Calculated properties

compound, symmetry, case, method, result
C (carbon), Fd-3m, electron carriers, r2SCAN + spin-orbit coupling, Seebeck coefficient at 600 K (doping 1e+18 per cm³) -646 μV/K; Seebeck coefficient at 600 K (doping 1e+19 per cm³) -448 μV/K; Seebeck coefficient at 600 K (doping 1e+20 per cm³) -254 μV/K; Seebeck coefficient at 600 K (doping 1e+21 per cm³) -93 μV/K
Cd1 Cl1 O3 V1, Pnma, -, r²SCAN, vibrational free energy (50 K) 60 meV/atom; vibrational free energy (100 K) 57 meV/atom; vibrational free energy (200 K) 44 meV/atom; vibrational free energy (298 K) 22 meV/atom; vibrational free energy (600 K) -83 meV/atom; vibrational free energy (1000 K) -277 meV/atom